First-principles data

PBEsol run on MgTiTe2 [P-3m1, trigonal] finished: maximum magnetic moment on an individual atom = 1.03 Bohr magnetons, spontaneous magnetization = 0.00 T, Fermi-level spin polarization magnitude = 0.0 %, energy of the lowest non-ferromagnetic order relative to the ferromagnetic state = -44 meV per magnetic atom
r2SCAN+rVV10 run on VBr2 [P-3m1, trigonal] finished: maximum magnetic moment on an individual atom = 2.52 Bohr magnetons, spontaneous magnetization = 0.00 T, energy of the lowest non-ferromagnetic order relative to the ferromagnetic state = -34.6 meV per magnetic atom
r2SCAN+rVV10 run on MnRhSb [F-43m] (remark: the magnetic order is undecided) finished: maximum magnetic moment on an individual atom = 3.91 Bohr magnetons, spontaneous magnetization = 0.76 T, Fermi-level spin polarization magnitude = 5 %, energy of the lowest non-ferromagnetic order relative to the ferromagnetic state = 4 meV per magnetic atom [experimental value: saturation moment per atom = 1.21 μB (C1_b half-Heusler)]
r²SCAN run on KMnO2 [P-4m2] finished: maximum magnetic moment on an individual atom = 3.30 Bohr magnetons, spontaneous magnetization = 0.16 T, Fermi-level spin polarization magnitude = 39 %, energy of the lowest non-ferromagnetic order relative to the ferromagnetic state = -8.9 meV per magnetic atom